Ba4CaH10 (R-3m); DFT-r2SCAN; effective mass of electrons in the (001) plane: 0.54 mₑ; electron effective mass along c: 0.71 mₑ